Simulation summary

C2Mo3N2Ti5 (C2, No. 5) by PBEsol -> density of states within about 0.4 eV of the Fermi energy 0.651 states/eV per atom